ZrS in I41md / B1WC (remark: doubtful) / calculated width of the largest electronic gap close to EF: 0.624 eV / calculated E_gap (HOMO-LUMO): 0.624 eV [experiment: ZrS (NaCl type, Fm-3m): band gap = 0 eV (a metal, no gap)]
FeNb2Ta3 in #65 / HSE06 hybrid DFT / calculated bandgap: 0.00 eV
AuInTe2 in I-42m, (001) surface, 13.8 Å film / DFT (PBEsol) / IP: 5.56 eV
Ga5In2P7 in #8 / DFT (PBEsol) (remark: doubtful: it relaxed to a cell whose proportions differ from the given one's by over 8%) / calculated width of the largest electronic gap close to EF: 1.265 eV / calculated E_gap (HOMO-LUMO): 1.265 eV
V5Pt4Ni in P4/mmm / BEEF-vdW / DOS within ~0.2 eV of EF: 0.891 states/eV per atom
PbGa2Br6 in #146, neutral Br vacancy (VBr) (site 2 of 2), 36-atom supercell / HSE06+D3(BJ) / calculated E_gap (HOMO-LUMO): 1.293 eV / net spin magnetisation per cell: 1 Bohr magnetons / maximum site-projected spin moment: 0.208 Bohr magnetons
CdMg2Se3(010) surface in #9, film thickness 12.7 Å / TASK / electron affinity χ: 2.75 eV
SnTiBa2O6 in #225 / vdW-DF3-opt1 / G_VRH: 104.6 GPa / aggregate Young's modulus Y (VRH): 258.9 GPa / mixing energy relative to BaTiO3 and BaSnO3 in the P4mm structure: -9.275 meV/atom / Hill-averaged Poisson ratio: 0.237 / longitudinal sound velocity vl (polycrystalline): 6.753 km s⁻¹ / S-wave velocity of the polycrystalline material: 3.962 km s⁻¹
In3AsSb2 in #115, substitutional Si impurity at the In site (SiIn) (site 3 of 4), sublattice concentration 1/12 / DFT (PBEsol) (remark: doubtful) / substitution energy E_sub: 0.96 eV
NbCs2FrO4 in #121 / HSE06 hybrid DFT / cell volume per atom: 26.7 Å3/atom
Co3Zn in P-6m2 / MACE-MPA-0 (machine-learned potential) / G_VRH: 73.34 GPa / aggregate Young's modulus Y (VRH): 191.7 GPa / second-order elastic constant C11: 272.5 GPa / second-order elastic constant C12: 130.7 GPa / second-order elastic constant C13: 98.32 GPa / second-order elastic constant C33: 288.5 GPa
Heusler SnPd2Mn(110) surface, film thickness 6.7 Å / PET-OMat-S (machine-learned potential) / surface energy γ: 0.96 J m-2